DFT results

Formula	Symmetry	System	Theory	Remark	top zone-centre optical mode [cm-1]
CsRbK2Au2Sb2	Pm	-1.5% biaxial strain in the (001) plane	r²SCAN	without LO-TO splitting	176